formula & space group & system & functional & result \\
\hline
CoPt2Al5 & I4/mmm & - & EAM (force field) & polycrystalline shear modulus in the Voigt-Reuss-Hill approximation 50.80 GPa; aggregate Young's modulus Y (VRH) 136.4 GPa; elastic stiffness constant C11 199.5 GPa; elastic stiffness constant C12 128.6 GPa; elastic stiffness constant C13 117.6 GPa; elastic stiffness constant C33 181.0 GPa \\
InZnScY & P4̄3m & - & PBEsol & V/N 21.8 Å³/atom \\
Ag₂MgTeSe₄ & Imma & ordering with Imma symmetry, 62% of pairs unlike & PBEsol & electronic density of states near the Fermi level (within about 0.4 eV) 0.401 states/eV per atom; energy relative to the Imma ordering with 46% unlike pairs 6.943 meV/atom \\
Ba2TiMoO6 & Fm-3m & - & PBEsol & bulk modulus B 186 GPa \\